We ran r2SCAN+rVV10 on a free-standing (001) slab of polar orthorhombic (Pca21) Hf0.5Zr0.5O2 with 6 cation layers (polar c axis, alternating Hf and Zr planes, 2 H2O adsorbed on each surface per 26 Å² cell, surfaces labeled by the as-cut polarization) (remark: not checked against measurements; the film left that phase as it relaxed, and what it became depends on the search) and found that its mean cation Bader charge in cation layer 1 (counted from the polarization's positive face) is 2.66 e, its mean cation Bader charge in cation layer 2 (counted from the polarization's positive face) is 2.66 e, its mean cation Bader charge in cation layer 3 (counted from the polarization's positive face) is 2.66 e, its mean cation Bader charge in cation layer 4 (counted from the polarization's positive face) is 2.66 e, its mean cation Bader charge in cation layer 5 (counted from the polarization's positive face) is 2.66 e and its mean cation Bader charge in cation layer 6 (counted from the polarization's positive face) is 2.66 e.

We ran r2SCAN+rVV10 on a freestanding (110)-oriented monoclinic ZrO2 (P21/c) thin film with a thickness of 8 cation layers (adsorbate density 5 H2O/39 Å² on each face) (remark: not checked against measurements) and found that its mean cation Bader charge in cation layer 1 (counted from the surface, mean of both faces) is 2.69 e, its mean cation Bader charge in cation layer 2 (counted from the surface, mean of both faces) is 2.68 e, its mean cation Bader charge in cation layer 3 (counted from the surface, mean of both faces) is 2.68 e and its mean cation Bader charge in cation layer 4 (counted from the surface, mean of both faces) is 2.68 e.

When a free-standing (01-11) film of 3 cation layers cut from hexagonal (P-3m1) La2O3 (orientation given in the axes of a 3.9 × 3.9 × 6.1 Å cell, both faces clean) is calculated with r2SCAN+rVV10 (remark: not checked against measurements), the mean cation Bader charge in cation layer 1 (counted from the surface, mean of both faces) is 2.07 e and the mean cation Bader charge in cation layer 2 (counted from the surface, mean of both faces) is 2.08 e.

We ran r2SCAN+rVV10 on a freestanding (010)-oriented monoclinic HfO2 (P21/c) thin film with a thickness of 6 cation layers (2 × (O → NH) per face per cell, cell area 26 Å²) (remark: not checked against measurements) and found that its mean cation Bader charge in cation layer 1 (counted from the surface, mean of both faces) is 2.54 e, its mean cation Bader charge in cation layer 2 (counted from the surface, mean of both faces) is 2.62 e and its mean cation Bader charge in cation layer 3 (counted from the surface, mean of both faces) is 2.65 e.

When a freestanding (210)-oriented brookite (Pbca) TiO2 film 5 cation layers thick (orientation given in the axes of a 9.2 × 5.4 × 5.1 Å cell, both faces clean) is calculated with r2SCAN+rVV10 (remark: not checked against measurements), the mean cation Bader charge in cation layer 1 (counted from the surface, mean of both faces) is 2.30 e, the mean cation Bader charge in cation layer 2 (counted from the surface, mean of both faces) is 2.35 e and the mean cation Bader charge in cation layer 3 (counted from the surface, mean of both faces) is 2.35 e.

We ran r2SCAN+rVV10 on a freestanding rutile-type GeO2 (P42/mnm) nanosheet with (101) faces and a thickness of 7 cation layers (clean slab) (remark: not checked against measurements) and found that its mean cation Bader charge in cation layer 1 (counted from the surface, mean of both faces) is 2.45 e, its mean cation Bader charge in cation layer 2 (counted from the surface, mean of both faces) is 2.59 e, its mean cation Bader charge in cation layer 3 (counted from the surface, mean of both faces) is 2.59 e and its mean cation Bader charge in cation layer 4 (counted from the surface, mean of both faces) is 2.59 e.

We ran r2SCAN+rVV10 on a (001)-cut slab of θ-Al2O3 (C2/m) with 6 cationic layers and vacuum on both sides (indexed on a 11.8 × 2.9 × 5.6 Å cell, 2×1 cell, with 1 × (3 O replaced by 2 N) on each face per 34 Å² cell) (remark: not checked against measurements) and found that its mean cation Bader charge in cation layer 1 (counted from the surface, mean of both faces) is 2.46 e, its mean cation Bader charge in cation layer 2 (counted from the surface, mean of both faces) is 2.49 e and its mean cation Bader charge in cation layer 3 (counted from the surface, mean of both faces) is 2.50 e.